Simulation summary

- Sn2Si2CGe3 (No. 35): SevenNet-l3i5 (machine-learned potential) (remark: without LO-TO splitting) highest-frequency Γ mode without LO–TO splitting 729 cm-1
- TiSiCO6 (No. 3): GGA-PBE mass density 2.493 g/cm3, mean nearest-neighbor separation 1.514 Å, lattice parameter along the a axis 4.788 Å, lattice constant b 5.570 Å, c-axis lattice parameter 5.122 Å, conventional-cell β 116.2 deg
- Sb3AlB2P6 (No. 157): PET-MAD-S 1.6 (machine-learned potential) Voigt–Reuss–Hill shear modulus 30.61 GPa, E_Hill 74.28 GPa
- Bi2FeAlO6 (R-3), +1% biaxial strain in the (0001) plane: GGA-PBE (remark: doubtful) effective mass of electrons 5.44 m₀
- HfSnS2Se2, freestanding sheet, +2% uniaxial strain in its plane, at right angles to a shortest lattice vector, other dimensions held: HSE (remark: doubtful) IP 6.63 eV
- Rh (No. 225): GGA-PBE density of states within about 0.4 eV of the Fermi energy 1.456 states/eV per atom
- AlVO4 (No. 119): GGA-PBE lattice parameter along the a axis 3.697 Å, c-axis lattice parameter 9.151 Å, mass density 3.767 g/cm3, mean nearest-neighbor separation 1.882 Å, shortest V–neighbor distance in the first coordination shell 1.879 Å, d_max from V to its first coordination shell 1.882 Å
- Ti3SiO8 (No. 148): GGA-PBEsol mass density 4.659 g/cm3, mean nearest-neighbor separation 1.850 Å, lattice parameter along the a axis 6.619 Å, c-axis lattice parameter 8.445 Å, avg. NN distance at the Ti site (6 neighbors) 1.988 Å